First-principles data

SnSi2Ge2 [Cm] by DFT-r2SCAN → shortest center-to-vertex distance in the Si coordination polyhedron 2.385 Å, longest center-to-vertex distance in the Si coordination polyhedron 2.600 Å
SiO2 [P2_1/c] by DFT-r2SCAN → shortest center-to-vertex distance in the Si coordination polyhedron 1.609 Å, longest center-to-vertex distance in the Si coordination polyhedron 1.614 Å